{"formula": "La-Ni-Pt compound LaNi₄Pt", "sg": "Cmmm", "xc": "SevenNet-l3i5 (machine-learned potential)", "energy of mixing from LaNi5 and LaPt5 in the P6/mmm structure [meV/atom]": -59.70}